Crystal & Symmetry & Theory & Field gradient Vzz (Sn) [×10²¹ V/m²] & Field gradient's asymmetry (Sn) \\
\hline
orthorhombic Au-Sn compound AuSn & Cmcm & r²SCAN & 3.88 & 0.49 \\